DFT results

[GGA-PBEsol] InAlSe3 (C2/m): formation energy per atom = -0.60 eV per atom
[GGA-PBE] Sr2RuNbO6 (P4/mmm), uniaxial [001] strain of -1%: magnetization M = 0.04 μB per atom
[GGA-PBE] WTa5Cr2N8 (C2/m), no spin (remark: doubtful: it includes the strain energy of another functional's geometry): total energy with respect to the ferromagnetically initialized calculation = 19.75 meV per Cr atom
[r2SCAN meta-GGA] Rb2KNi2O4 (Cmcm): magnetization M = 0.00 μB per atom
[PW91] VO2 (P42/mnm), on the lattice of TaO2: average DOS within approximately ±0.2 eV of the Fermi level = 0.623 states/eV per atom, spin polarization near the Fermi level = 98.53 %, maximum spin magnetic moment on a single atom = 0.977 μB
[GFN1-xTB (tight binding)] ordered Ge0.375Si0.625 (Pmm2), +1.5% (001) biaxial strain: strain-induced change in total energy = 3.715 meV/atom, half-trace of the in-plane stress tensor (compression negative) = 1.706 GPa
[MACE-MPA-0 (machine-learned potential)] Rb6AuCuO2 (P-6m2): formation energy per atom = -0.57 eV per atom
[PET-OMAD-S (machine-learned potential)] MoSi2-type OsAl2, +1.6% (001) biaxial strain: lowest q = 0 optical phonon frequency ν_opt (minus sign if imaginary) = 235.8 cm^-1
[HSE06@PBE] Ta3SbO10 (Pm), uniaxial [100] strain of -1.6%: computed lowest direct band-gap energy E_dir = 3.910 eV
[GGA-PBE] Hf3Ti3PtAl2 (Amm2): formation energy per atom = -0.42 eV per atom
[GGA-PBE] ordered Ga0.5Al0.5P (P3m1), uniaxial [11-20] strain of +1.5%: lattice parameter along the a axis = 3.885 Å, unit-cell edge length c = 12.75 Å, ρ_calc = 3.133 g/cm^3, mean nearest-neighbour (NN) spacing = 2.382 Å, distance from aluminum to the closest atom in its first coordination shell = 2.380 Å, distance from Al to its farthest first-shell neighbor = 2.392 Å
[r²SCAN+rVV10] MgCdSn2O4 (P4mm): lattice parameter along the a axis = 3.921 Å, unit-cell edge length c = 7.738 Å, ρ_calc = 6.115 g/cm^3, mean nearest-neighbour (NN) spacing = 2.134 Å